[PBEsol] Ga6N5P (P3m1): lowest optical phonon frequency at Γ (imaginary shown as negative) = 56.60 1/cm
[PBE] ordered Al0.5Ga1.5O3 (R3), +3% biaxial strain in the (0001) plane, other dimensions held: lowest optical phonon frequency at Γ (imaginary shown as negative) = 137.3 1/cm, average high-frequency dielectric constant = 4.397, direction-averaged n(0) = 2.097, signed birefringence (nε − nω) = -0.044
[PBEsol] ordered CuIn0.5Al0.5O2 (C2/m), +0.5% biaxial strain in the (001) plane: lowest optical phonon frequency at Γ (imaginary shown as negative) = 105.3 1/cm
[PET-MAD-S 1.6 (machine-learned potential)] NbTaCN (P3m1), -1.2% biaxial strain in the (10-10) plane: lowest optical phonon frequency at Γ (imaginary shown as negative) = 115.4 1/cm